Simulation summary

PBEsol gives Sn2PbTeO4Br2 in Amm2, #38 (remark: doubtful: the cell and its end members may not have kept one structure) an excess enthalpy over a mechanical mixture of Amm2 Pb3TeO4Br2 and Amm2 Sn3TeO4Br2 of 5.267 meV per atom.